| crystal | space group | case | theory | remark | result |
|---|---|---|---|---|---|
| W2Mo2Ni | P1 | ε_biax = +0.75% in the (001) plane | PET-OMat-S (machine-learned potential) | - | strain-induced change in total energy 1.184 meV/atom; mean in-plane stress σ∥ (positive = tensile) 1.628 GPa |
| Mg2Hg3Se4Te | Imm2 | - | MACE-MPA-0 (machine-learned potential) | - | cell volume per atom 30.8 Å³/atom |
| CsKZn2Bi2 | P-3m1 | - | PET-OMat-S (machine-learned potential) | - | cell volume per atom 38.3 Å³/atom |
| Cs3KAg2Sb2 | Pm | - | r2SCAN meta-GGA | - | S-wave velocity of the polycrystalline material 1.162 km/s; ΘD (elastic) 112.9 K |
| YMnFeGe2 | I-4m2 | ε_biax = -0.75% in the (001) plane | HSE06 hybrid DFT | - | magnetic moment per atom 1.16 μB per atom |
| CsClF2 | P6_3/mmc | - | GGA-PBEsol | - | formation energy from the elements -1.76 eV atom⁻¹ |
| Fe3Pt2Pd5 | P4/mmm | - | GGA-PBEsol | - | magnetic moment per atom 1.09 μB per atom |
| Ag2CdSnSTe3 | Cc | - | r2SCAN meta-GGA | - | theoretical direct gap Eg,dir 0.196 eV |
| Ga2AsPO6 | R3m | - | vdW-DF2 | - | theoretical energy band gap 1.69 eV |
| NbRhAl5 | P4/mmm | - | SOGGA | without LO-TO splitting | highest-frequency Γ mode without LO–TO splitting 374 cm⁻¹ |
| SnReF6 | R-3 | - | GGA-PBEsol | - | harmonic average of the effective mass of holes over crystal directions 2.630 m_e; maximum local spin moment 2.338 Bohr magnetons |
| CsFeF6 | R-3 | - | vdW-DF-cx | - | maximum local spin moment 2.283 Bohr magnetons |